Computed values

formula	space group	case	functional	result
cadmium metagermanate	R-3, #148	on the lattice of ZnGeO3	r2SCAN meta-GGA	calculated E_g^dir 3.491 eV
MnSe	R-3m	-	sX-LDA	largest atomic spin magnetic moment 4.635 Bohr magnetons
lanthanum fluoroselenide	R-3m, #166	-	DFT (PBEsol)	formation enthalpy -2.9 eV/atom
Mg2Y2Au2AgZn	P-4m2, #115	-	HSEsol	calculated VBM–CBM gap 0.0 eV